{"formula": "tin cluster (n = 3) on a bare TiN(111) substrate with an titanium-terminated surface", "case": "lowest-lying isomer found, unreacted with the support", "xc": "r2SCAN+rVV10", "remark": "this method missed its lab check; a much lower form may have been missed; the program warned about an electronic state; the slab's magnetism may be an artefact", "cluster binding energy per atom vs. separated adatoms on the surface (positive = bound) [eV]": 0.15, "energy to remove one atom from the cluster as an isolated adatom [eV]": 0.14, "energy released per atom on forming the adsorbed cluster from free gas-phase atoms (positive if exothermic) [eV]": 4.68}
{"formula": "3-atom Ag cluster on Si(100)-(2×1):H with one H on each dimer atom", "case": "lowest-lying isomer found, unreacted with the support", "xc": "DFT-PBEsol", "remark": "the same calculation in r2SCAN+rVV10 missed its lab check; the flat form isn't level", "cluster binding energy per atom vs. separated adatoms on the surface (positive = bound) [eV]": 0.32, "energy to remove one atom from the cluster as an isolated adatom [eV]": 0.47, "energy per atom relative to the bulk metal [eV]": 1.26, "energy released per atom on forming the adsorbed cluster from free gas-phase atoms (positive if exothermic) [eV]": 1.83}